## low-density a-InGaZnO4 model with ρ = 5.24 g·cm⁻³, In atom (with a share of the trapped electrons; neighbours O at 2.03, 2.19 and 2.20 Å; nearest metal In at 2.77 Å; 1.98 Å from the defect) at an O vacancy (charge 0; the missing O was bonded to 3 In and 1 Zn; nearest metals In at 1.5 Å, In at 2.0 Å, Zn at 2.8 Å, In at 2.8 Å and In at 3.3 Å)
LAK on r2SCAN geometries results
remark: such values missed their lab check, which had only other elements; a learned potential made the glass
quadrupole coupling C_Q of ¹¹⁵In: -406 MHz
field-gradient asymmetry η: 0.14